DFT results

1. ordered Al₀.₅In₀.₅Br₃ (space group C2, no. 5): PBEsol+D3 (remark: doubtful: it includes the strain energy of another functional's geometry) ΔE_mix vs. C2/m InBr₃ and C2/m AlBr₃ 4.810 meV/atom